Computed values

Q: What does HSE06 give for a neutral Ta vacancy defect (Va_{Ta}) (14-fold site) in Ta4 V3 [P6/mmm] (28-atom supercell)?
A: The average DOS within approximately ±0.4 eV of the Fermi level is 0.745 states/eV per atom.

Q: What does AM05 give for Al8 C2 O3 S5 [P1] (remark: doubtful: it includes the strain energy of another functional's geometry)?
A: The enthalpy of mixing ΔH_mix from the Cmc21 end members Al4CO4 and Al4CS4 is 60.83 meV per atom.

Q: What does vdW-DF-C09 give for Ca2 O4 Pt1 (100) [Pbam] (slab thickness = 14.3 Å)?
A: The electron affinity χ is 3.39 eV.

Q: What does HSE06 give for a neutral Li interstitial in RbIrPoO6 [P312] (27-atom cell, from the pure elements) (remark: doubtful: it includes the strain energy of another functional's geometry)?
A: The E_f is -2.29 eV.